* gaseous CH2FBr⁺, doublet, cation of: bromofluoromethane: ωB97X-D3(BJ) ZPVE 0.792 eV, lowest harmonic vibrational frequency 272 cm^-1, highest ν_harm 3109 cm^-1
* gaseous ZrCp(NH2)3⁻, doublet, anion of: triamido(cyclopentadienyl)zirconium: ωB97X-D3(BJ) (remark: more diffuse functions might bind the anion more; the ion is at best metastable) ZPVE 4.221 eV
* gaseous ZnMe(hfac)⁺, doublet, cation of: (hexafluoroacetylacetonato)(methyl)zinc: ωB97X-D3(BJ) ZPVE 2.773 eV
* gaseous PbH4⁻, doublet, anion of: lead tetrahydride: ωB97X-D3(BJ) (remark: the ion is at best metastable) ZPVE 0.475 eV, lowest harmonic vibrational frequency 337 cm^-1, highest ν_harm 1560 cm^-1
* gaseous IrCp(SMe2), name: (cyclopentadienyl)(dimethyl sulfide)iridium: ωB97X-D3(BJ) (remark: a ground state's spin is unsure) ZPVE 4.422 eV
* gaseous PHMe, name: hydrido(methyl)phosphorus: ωB97X-D3(BJ) ZPVE 1.212 eV, lowest harmonic vibrational frequency 241 cm^-1, highest ν_harm 3156 cm^-1
* gaseous Ti(NEtMe)2⁺, doublet, rearranged, cation of: bis(ethylmethylamido)titanium: ωB97X-D3(BJ) ZPVE 6.038 eV
* gaseous CuH(acac), name: (acetylacetonato)hydridocopper: ωB97X-D3(BJ) ZPVE 3.278 eV
* gaseous SiMe3(NHMe)⁺, doublet, cation of: trimethyl(methylamino)silane: ωB97X-D3(BJ) ZPVE 4.484 eV
* gaseous Nb(O)H3, name: trihydridooxoniobium: ωB97X-D3(BJ) ZPVE 0.611 eV, lowest harmonic vibrational frequency 582 cm^-1, highest ν_harm 1878 cm^-1
* gaseous Ru(CO)3(PF3)⁻, doublet, anion of: tricarbonyl(trifluorophosphine)ruthenium: ωB97X-D3(BJ) ZPVE 0.932 eV
* gaseous GaMe3(NHMe2), name: (dimethylamine)trimethylgallium: ωB97X-D3(BJ) ZPVE 5.539 eV
* gaseous GaMe2(hfac)⁻, doublet, anion of: (hexafluoroacetylacetonato)dimethylgallium: ωB97X-D3(BJ) ZPVE 3.719 eV
* gaseous [(InI3)2]⁻, doublet, anion of: indium triiodide dimer: ωB97X-D3(BJ) ZPVE 0.106 eV, lowest harmonic vibrational frequency 11 cm^-1, highest ν_harm 229 cm^-1
* gaseous SbO2Br⁺, doublet, cation of: bromodioxoantimony: ωB97X-D3(BJ) ZPVE 0.145 eV
* gaseous TaCl3I, name: trichloroiodotantalum: ωB97X-D3(BJ) ZPVE 0.117 eV, lowest harmonic vibrational frequency 55 cm^-1, highest ν_harm 417 cm^-1